Calculated properties

Calculations on Rh3AgGa2 (P4/mmm) with BEEF-vdW yield an atomic volume of 15 Å3/atom. Calculations on hexagonal Cd3S2Se (P63mc) with PET-MAD-S 1.6 (machine-learned potential) yield an atomic volume of 26 Å3/atom. Calculations on cubic zirconium titanium carbide Zr3TiC (Pm-3m) with DFT-PBEsol yield an atomic volume of 18 Å3/atom. Calculations on cubic rhodium silicide RhSi2 (Fm-3m) with DFT (LDA) yield a density of states within about 0.4 eV of the Fermi energy of 0.329 states/eV per atom. Calculations on tetragonal calcium palladium boride CaPd3B (P4mm) with r²SCAN+SOC yield a density of states within about 0.2 eV of the Fermi energy of 0.343 states/eV per atom. With hybrid DFT (HSE06), we obtain for Yb2ScInO (P4/mmm) a calculated bandgap energy of 0.0 eV. With DFT (r2SCAN), we obtain for monoclinic scandium sulfide Sc2S3 (C2/c) a shear modulus (VRH average) of 43.65 GPa, a Hill-averaged Young's modulus of 107.1 GPa, a ν (Hill average) of 0.227, a longitudinal sound velocity v_l (polycrystalline) of 6.532 km s⁻¹ and an aggregate shear-wave velocity V_S of 3.880 km s⁻¹. Calculations on monoclinic potassium thorium gold telluride K2ThAu2Te4 (C2/m) with MS0 yield an atomic volume of 35 Å3/atom.